AlRh (Pm-3m, No. 221), vanadium diffusing by the vacancy mechanism, substitutional on the Al site, paired with V_Al by PBEsol on r2SCAN geometries (remark: not checked against measurements; activation energies built on it missed their lab check) → barrier to long-range 3D migration 2.90 eV, energy of the highest solute–vacancy exchange transition state above the lowest-energy solute–vacancy pair 2.90 eV
TiSi2 (Cmcm, No. 63), In diffusing by the vacancy mechanism, substituting for Si, with an Si vacancy partner, cell setting a < c < b by RPBE on r2SCAN geometries (remark: not checked against measurements; activation energies built on it missed their lab check) → migration energy along [100] 0.73 eV, upper limit of the migration energy within the (010) plane 0.75 eV, upper bound on the migration barrier for three-dimensional diffusion 2.14 eV, energy of the highest solute–vacancy exchange transition state above the lowest-energy solute–vacancy pair 0.22 eV